Simulation summary

HSE03 predicts that Hf4SeS3Te4 (space group Cm) has a theoretical band gap of 0.00 eV.
DFT-PBEsol gives As2La4SSe2 (space group C2/m) (uniaxial strain ∥ [010]: -2%) a theoretical band gap of 0.00 eV.